Calculated properties

[DFT-PBE] Heusler ScNi2Sn (Fm-3m): magnetic moment = 0.0 μB per atom